Compound  Space group  System  Theory  Remark  Isotropic ⁴⁵Sc hyperfine coupling constant A<sub>iso</sub> [MHz]  (A<sub>∥</sub> − a<sub>iso</sub>)/2 for the ⁴⁵Sc nucleus [MHz]
m-ZrO<sub>2</sub>  -  substitutional C on the O site next to substitutional Sc on the Zr site (C<sub>O</sub>–Sc<sub>Zr</sub>), charge 0, spin 1/2, on the O site with 3 Zr at a mean 2.09 Å, about C1 symmetry, nucleus: Sc with 6 O at 2.07 to 2.26 Å and 1 C at 2.30 Å, part of the defect, 2.3 Å from the atom with the most spin  r²SCAN on HSE06 geometries  transition-metal guests' couplings missed their lab check; this charge is never the stable one  6.07  7.73
wurtzite AlN  -  substitutional Be on the Al site next to substitutional Sc on the Al site (Be<sub>Al</sub>–Sc<sub>Al</sub>), charge 0, spin 1/2, about C1 symmetry, nucleus: Sc with 4 N at 2.04 to 2.08 Å, part of the defect, 3.78 Å from the atom with the most spin  DD-PBE0 on HSE06 geometries  transition-metal guests' couplings missed their lab check  -0.15  0.44
HfZrO4  Pc  Sc on Hf's site next to Y on Hf's site, polar orthorhombic phase, Hf and Zr in alternate (001) planes, charge -1, spin 1/2, about C1 symmetry, nucleus: Sc with 7 O at 2.05 to 2.32 Å, part of the defect, 2.05 Å from the atom with the most spin  DD-PBE0 on HSE06 geometries  transition-metal guests' couplings missed their lab check; this charge is never the stable one  -18.0  0.55
baddeleyite-type HfO<sub>2</sub>  -  substitutional Sc on the Hf site next to substitutional Ta on the Hf site (Sc<sub>Hf</sub>–Ta<sub>Hf</sub>), charge +1, spin 1/2, about C1 symmetry, nucleus: Sc with 7 O at 2.05 to 2.31 Å, part of the defect, 2.19 Å from the atom with the most spin  r²SCAN on HSE06 geometries  transition-metal guests' couplings missed their lab check  -13.8  -0.31